amorphous InGaZnO4 cooled from the melt at 270 K/ps, Ga atom (neighbours O at 1.82, 1.84, 1.85 and 1.87 Å; nearest metal In at 2.99 Å), pristine, quenched model 3; r2SCAN ΔSCF (remark: not checked against measurements; a learned potential made the glass); Ga 2p binding energy relative to the average for gallium in the defect-free film -0.10 eV
amorphous In-Ga-Zn oxide (In:Ga:Zn = 2:2:1), Ga atom (neighbours O at 1.80, 1.83, 1.87 and 1.93 Å; nearest metal Ga at 3.05 Å; 2.4 Å from the defect) at interstitial H (charge +1; as a hydroxyl; nearest metals Ga at 2.4 Å, Zn at 2.6 Å, In at 2.7 Å, Ga at 2.8 Å and In at 2.9 Å); HSE06 ΔSCF on r2SCAN geometries (remark: not checked against measurements; a learned potential made the glass; without the cell's charged background, about 0.2 eV higher per unit of positive charge); Ga 2p binding energy relative to the average for gallium in the defect-free film 0.33 eV
Ga2O3 in the amorphous state, Ga atom (with a share of the trapped electrons; neighbours O at 1.81, 1.93 and 1.95 Å; nearest metal Ga at 2.42 Å; 1.34 Å from the defect) at an O vacancy (charge 0; the missing O was bonded to 3 Ga; nearest metals Ga at 1.3 Å, Ga at 1.8 Å, Ga at 1.9 Å, Ga at 3.2 Å and Ga at 3.4 Å); r2SCAN ΔSCF (remark: not checked against measurements; a learned potential made the glass; includes a lasting rearrangement of the glass); Ga 2p binding energy relative to the average for gallium in the defect-free film -0.43 eV
amorphous In-Ga-Zn oxide (In:Ga:Zn = 1:4:1), Ga atom (with a share of the trapped electrons; neighbours O at 1.94, 2.01, 2.06 and 2.10 Å; nearest metal Ga at 2.44 Å; 1.48 Å from the defect) at an O vacancy holding one H (charge -1; as H on metal; the missing O was bonded to 3 Ga; nearest metals Ga at 1.5 Å, Ga at 1.6 Å, Ga at 2.1 Å, Ga at 2.7 Å and Ga at 3.4 Å); r2SCAN ΔSCF (remark: not checked against measurements; a learned potential made the glass; metals trap two of the electrons, and in HSE06 such forms are almost never as stable as charge +1; without the cell's charged background, about 0.2 eV higher per unit of positive charge); Ga 2p binding energy relative to the average for gallium in the defect-free film -0.66 eV
amorphous multicomponent oxide with In, Ga and Zn cations in a mole ratio of 1:3:2, Ga atom (with a share of the trapped electrons; neighbours O at 1.92, 1.93 and 2.01 Å; nearest metal Zn at 2.44 Å; 1.61 Å from the defect) at an O vacancy (charge 0; the missing O was bonded to 1 Ga and 3 Zn; nearest metals Zn at 1.4 Å, Ga at 1.6 Å, Zn at 2.0 Å, Zn at 2.0 Å and Ga at 3.1 Å); LAK ΔSCF on r2SCAN geometries (remark: not checked against measurements; a learned potential made the glass); Ga 2p binding energy relative to the average for gallium in the defect-free film -0.21 eV
amorphous multicomponent oxide with In, Ga and Zn cations in a mole ratio of 4:1:1, random atom, without defects; HSE06 ΔSCF on r2SCAN geometries (remark: not checked against measurements; a learned potential made the glass); avg. ΔBE(Ga 2p) (8 sites, vs. mean Ga BE of the defect-free film) -0.02 eV; Ga 2p core-level shift (CLS) from the mean Ga 2p BE of the defect-free film, minimum across 8 sites -0.21 eV; Ga 2p binding energy minus its mean over Ga atoms in the defect-free film, highest of 8 sites 0.35 eV; Ga 2p binding energy shift scatter (1σ, 8 sites) 0.19 eV; mean Ga 2p core-level binding-energy shift over the 4 sites bonded to 4 O (relative to the Ga mean in the defect-free film) 0.06 eV; mean Ga 2p core-level binding-energy shift over the 3 sites bonded to 5 O (relative to the Ga mean in the defect-free film) -0.11 eV
a-In-Ga-O (cation ratio In:Ga = 1:1), Ga atom (neighbours O at 1.87, 1.90, 1.91, 1.93 and 2.29 Å; nearest metal Ga at 3.10 Å; 3.94 Å from the defect) at an O vacancy (charge +2; the missing O was bonded to 1 In and 2 Ga; nearest metals In at 2.1 Å, Ga at 2.2 Å, Ga at 2.3 Å, Ga at 2.7 Å and Ga at 3.2 Å); r2SCAN ΔSCF (remark: not checked against measurements; a learned potential made the glass; includes a lasting rearrangement of the glass; without the cell's charged background, about 0.2 eV higher per unit of positive charge); Ga 2p binding energy relative to the average for gallium in the defect-free film -0.06 eV
amorphous In-Ga-Zn oxide (In:Ga:Zn = 4:2:3), Ga atom (neighbours O at 1.84, 1.86 and 1.89 Å; H at 1.52 Å; nearest metal In at 3.05 Å; 1.52 Å from the defect) at an O vacancy holding one H (charge -1; as H on metal; the missing O was bonded to 2 In and 2 Ga; nearest metals In at 1.5 Å, Zn at 1.7 Å, In at 2.3 Å, Ga at 2.8 Å and Ga at 3.7 Å); r2SCAN ΔSCF (remark: not checked against measurements; a learned potential made the glass; metals trap two of the electrons, and in HSE06 such forms are almost never as stable as charge +1; without the cell's charged background, about 0.2 eV higher per unit of positive charge); Ga 2p binding energy relative to the average for gallium in the defect-free film -0.08 eV
amorphous In-Ga oxide (In:Ga = 1:5), nearest metal to an H on metal at an O vacancy holding two H (charge 0); LAK ΔSCF on r2SCAN geometries (remark: not checked against measurements; a learned potential made the glass); mean Ga 2p core-level binding-energy shift over 4 Ga sites (relative to the Ga mean in the defect-free film) -0.47 eV; Ga 2p CLS (min. of 4 Ga sites, site BE minus average Ga BE in the defect-free film) -0.64 eV; E_b(Ga 2p, highest of 4 Ga sites) − E_b(Ga 2p, defect-free film mean) -0.34 eV; 1σ spread of the Ga 2p core-level binding-energy shift over 4 sites where that atom is Ga 0.13 eV
amorphous multicomponent oxide with In, Ga and Zn cations in a mole ratio of 1:2:1, Ga atom (with a share of the trapped electrons; neighbours O at 1.86, 1.90 and 1.91 Å; nearest metal In at 2.60 Å; 3.02 Å from the defect) at an O vacancy holding one H (charge -1; as H on metal; the missing O was bonded to 1 In, 1 Ga and 1 Zn; nearest metals Ga at 1.7 Å, In at 2.1 Å, Zn at 2.5 Å, Ga at 2.9 Å and Ga at 3.1 Å); r2SCAN ΔSCF (remark: not checked against measurements; a learned potential made the glass; it may ionize in a larger cell; metals trap two of the electrons, and in HSE06 such forms are almost never as stable as charge +1; without the cell's charged background, about 0.2 eV higher per unit of positive charge); Ga 2p binding energy relative to the average for gallium in the defect-free film -1.05 eV
amorphous Ga-Zn oxide (Ga:Zn = 5:1), Ga atom (with a share of the trapped electrons; neighbours O at 1.94, 1.96, 1.96 and 1.98 Å; nearest metal Ga at 2.58 Å; 1.76 Å from the defect) at an O vacancy (charge 0; the missing O was bonded to 2 Ga and 1 Zn; nearest metals Ga at 1.6 Å, Ga at 1.8 Å, Zn at 2.5 Å, Ga at 3.0 Å and Ga at 3.3 Å); LAK ΔSCF on r2SCAN geometries (remark: not checked against measurements; a learned potential made the glass); Ga 2p binding energy relative to the average for gallium in the defect-free film -0.32 eV
amorphous In-Ga-Zn oxide (In:Ga:Zn = 5:1:3), Ga atom (with a share of the trapped electrons; neighbours O at 1.84, 1.91 and 1.92 Å; nearest metal In at 2.84 Å; 1.83 Å from the defect) at an O vacancy (charge 0; the missing O was bonded to 2 In, 1 Ga and 1 Zn; nearest metals Ga at 1.8 Å, In at 2.1 Å, In at 2.1 Å, Zn at 2.5 Å and Ga at 3.5 Å); HSE06 ΔSCF on r2SCAN geometries (remark: not checked against measurements; a learned potential made the glass); Ga 2p binding energy relative to the average for gallium in the defect-free film -0.38 eV